Calculated properties

| compound | theory | remark | electron barrier [eV] | hole barrier [eV] |
|---|---|---|---|---|
| vanadium/indium phosphide (001) metal-semiconductor junction | r2SCAN with HSE06 band edges | this method failed a lab check: a barrier's change between two contacts on one III–V crystal; this method failed a lab check: a barrier's change between two nitrides or other such compounds on Si or Ge | 0.471 | 0.865 |